Computed values

[MACE-MPA-0 (machine-learned potential)] Mg4ZrAg (space group P4/mmm): lowest optical phonon at the zone centre (negative if imaginary) = 64.69 cm⁻¹
[r²SCAN+rVV10] CdYAl4 (space group Immm): density of states within about 0.2 eV of the Fermi level = 0.302 states/eV per atom
[DFT (r2SCAN)] Cu3NbRu3Ta2Ti3 (space group Cmm2): energy of formation = -0.28 eV per atom
[DFT (PBEsol)] AgY (space group P6_3/mmc): density of states within about 0.2 eV of the Fermi level = 0.921 states/eV per atom, shear modulus (Hill average) = 8.36 GPa, Young's modulus (Hill average) = 24.01 GPa, elastic constant C11 = 64.19 GPa, elastic constant C12 = 62.17 GPa, elastic constant C13 = 61.81 GPa
[DFT (PBEsol)] As6GaIn5 (space group C222) (remark: without LO-TO splitting): top optical phonon = 236 cm⁻¹
[MACE-MPA-0 (machine-learned potential)] CdLiNaO2 (space group C2/m), (001) in-plane biaxial strain of +2.25%: lowest optical phonon at the zone centre (negative if imaginary) = 54.22 cm⁻¹
[r²SCAN+D3(BJ)-ATM] BrCs2INa2O (space group I4mm): lowest optical phonon at the zone centre (negative if imaginary) = 32.76 cm⁻¹, mean electronic relative permittivity = 3.082, long-wavelength refractive index (mean over directions) = 1.756, birefringence (extraordinary less ordinary index) = 0.096
[r²SCAN+rVV10] AlFe2MoN (space group P4/mmm): density of states within about 0.2 eV of the Fermi level = 0.423 states/eV per atom, spin polarisation near the Fermi level = -83.74 %, largest spin moment on one atom = 2.278 μB